DFT results

At the DFT (r2SCAN) level, interstitial In in amorphous Ta4N (initial guess: largest voids, structure relaxed, mean across sites) (remark: a learned potential made the glass) shows an electrons lost by In at its resting site (Bader analysis) of -0.70 e, a QTAIM atomic volume of In at the equilibrium position of 20.1 Å³, an In magnetic moment at the energy minimum of 0 μ_B and a nearest-neighbour distance from In at its equilibrium position of 2.69 Å.